[PET-OMat-S (machine-learned potential)] trigonal CaCd5P4 in P-3m1 (remark: without LO-TO splitting): highest Γ-point phonon frequency = 254 cm^-1
[MACE-MPA-0 (machine-learned potential)] MgNi2B2 in I4/mmm (remark: without LO-TO splitting): highest Γ-point phonon frequency = 586 cm^-1
[HISS] CaMgAl in Imma (remark: without LO-TO splitting): highest Γ-point phonon frequency = 329 cm^-1
[r2SCAN+D3(BJ)] trigonal BiSbSSe2 in P3m1, using the InSbSSe2 cell parameters (remark: without LO-TO splitting): highest Γ-point phonon frequency = 242 cm^-1
[DFT-PBEsol] orthorhombic VW2CN2 in Amm2 (remark: without LO-TO splitting): highest Γ-point phonon frequency = 699 cm^-1
[DFT-r2SCAN] triclinic SnO2 (tin(IV) oxide) in P1 (remark: without LO-TO splitting): highest Γ-point phonon frequency = 886 cm^-1; vs observed: SnO2 (rutile, P42/mnm): highest zone-centre phonon = 782 cm⁻¹ (single crystal, B2g, Raman active)
[PET-OMat-S (machine-learned potential)] cubic YMnF6 in Fm-3m (remark: without LO-TO splitting): highest Γ-point phonon frequency = 572 cm^-1
[DFT-r2SCAN] In7PAs6 in R3m, -1% uniaxial strain along [11-20] (remark: without LO-TO splitting): highest Γ-point phonon frequency = 317 cm^-1